Computed values

underdense amorphous InGaZnO4 of density 4.75 g/cm³, Ga atom (bonded to 4 O at 1.84 to 1.86 Å), defect-free, quenched sample 3 by r²SCAN with semicore states (remark: such values missed their lab check; a learned potential made the glass) => quadrupole coupling C_Q of ⁷¹Ga -4.6 MHz